Computed values

formula & space group & system & functional & remark & result \\
\hline
AuGaSSe & - & sheet & PBE & - & density of states within about 0.2 eV of the Fermi level 0.635 states/eV per atom \\
InB4N5 & R3m & - & WC & - & density of states within about 0.2 eV of the Fermi level 0.198 states/eV per atom \\
Mn2AlB2 MAB phase & - & +1% strain along [100], no Poisson relaxation & PBE & - & net magnetic moment 0.15 μB per atom \\
IrPtNiAl3 & P4mm & - & MACE-MPA-0 (machine-learned potential) & - & bulk modulus 207 GPa \\
ScInGa2O6 & R3 & under biaxial strain of +0.75% in the (0001) plane & PBEsol & doubtful & hole mass (harmonic mean over directions) 2.040 m_e \\
Pb2AlNbO6 & P4/mmm & - & PET-OMAD-S+D3(BJ) (machine-learned potential) & - & volume 11.9 Å³ per atom \\
TlNbC2 & P6_3mc & - & WC & doubtful: the gap is so narrow that the bands may be inverted & mean electron effective mass 0.14 electron masses \\
AgInAsCl & P3m1 & -1% biaxial strain in the (0001) plane & BLYP & - & computed band gap 0.00 eV \\
TiZr2NbSi4 & Pmm2 & - & TPSS & - & computed band gap 0.00 eV \\
TiFePd3Ni3 & P-4m2 & - & PBEsol & - & volume 12.7 Å³ per atom \\
CdHgAsF & P-6m2 & - & LDA & - & density of states within about 0.2 eV of the Fermi level 0.166 states/eV per atom; mean Fermi velocity 6.231 10⁵ m/s \\
orthorhombic Ni3Sn2 & - & under biaxial strain of +2% in the (001) plane & vdW-DF-C09 & - & density of states within about 0.4 eV of the Fermi level 0.566 states/eV per atom \\
Ca2ZnGe & Fmmm & - & PBE & - & density of states within about 0.4 eV of the Fermi level 0.445 states/eV per atom \\
ordered Mo0.25W0.75S2 & R3m & under biaxial strain of -1.5% in the (0001) plane & PBE+D3(BJ) & - & lowest optical phonon at the zone centre (negative if imaginary) 135.4 cm⁻¹; mean electronic relative permittivity 11.90; long-wavelength refractive index (mean over directions) 3.449 \\
K2NbVO6 & P4/mmm & - & r²SCAN & - & net magnetic moment 0.00 μB per atom \\
PtNiGe & Pm & under biaxial strain of +0.8% in the (010) plane & PET-OMat-S (machine-learned potential) & - & volume 14.4 Å³ per atom \\
ordered AlIn0.5Ga0.5S3 & P-6m2 & - & MACE-MPA-0 (machine-learned potential) & - & lowest optical phonon at the zone centre (negative if imaginary) -176.5 cm⁻¹ \\
Y2Te3 & - & nanosheet & vdW-DF-cx & - & computed smallest direct gap 1.904 eV \\
Hg6SeSTe4 & C222 & - & WC & doubtful: it includes the strain energy of another functional's geometry & formation energy -0.16 eV per atom \\
BiAlO3 & R3m & - & LDA (VWN) & - & hole mass (harmonic mean over directions) 1.391 m_e \\
ZrTiO4 & P-4m2 & - & rigid-ion Morse (force field) & - & volume 11.3 Å³ per atom \\
LuScTa2O8 & P2 & +2.25% uniaxial strain along [001] & PBE & doubtful & hole mass (harmonic mean over directions) 2.485 m_e \\
TaVO4 & P-42_1m & - & MACE-MPA-0 (machine-learned potential) & - & elastic constant C44 84.08 GPa; Poisson's ratio (Hill average) 0.303; longitudinal speed of sound in a polycrystal 6.700 km/s; transverse speed of sound in a polycrystal 3.563 km/s; elastic Debye temperature 524.6 K \\
KNaMgF4 & I4mm & -2.4% biaxial strain in the (001) plane & PBEsol & doubtful & longest distance from K to its first shell of neighbours 2.741 Å \\